formula & symmetry & functional & result \\
\hline
CmSI & R-3m & r2SCAN+rVV10 & formation energy -1.96 eV atom⁻¹ \\
V$_2$AlAs$_3$ & Cm & r2SCAN+rVV10 & V/N 15.6 Å3/atom \\
NiMnO$_3$ & C2/m & r2SCAN meta-GGA & shear modulus 74 GPa; elastic modulus 196 GPa \\
Te$_2$SO$_3$ & P2$_1$ & r2SCAN+rVV10 & density ρ 4.86 g cm⁻³; decomposition energy (negative if stable) 49 meV atom⁻¹; E$_{coh}$ 3.63 eV atom⁻¹; electronic DOS g(E$_F$) 0.12 per eV per atom \\